formula & space group & case & theory & separation r(C–C) of the neighboring atoms pulled apart most when biaxially strained by 10% [Å] & separation r(C–C) of the neighboring atoms pulled apart most when biaxially strained by 12% [Å] & separation r(C–C) of the neighboring atoms pulled apart most when biaxially strained by 14% [Å] & separation r(C–C) of the neighboring atoms pulled apart most when biaxially strained by 16% [Å] & separation r(C–C) of the neighboring atoms pulled apart most when biaxially strained by 18% [Å] & separation r(C–C) of the neighboring atoms pulled apart most when biaxially strained by 20% [Å] \\
\hline
C & Fd-3m & in biaxial tension in (111), equal strains in the plane, free along its normal & DFT-r2SCAN & 1.679 & 1.707 & 1.736 & 1.764 & 1.793 & 1.822 \\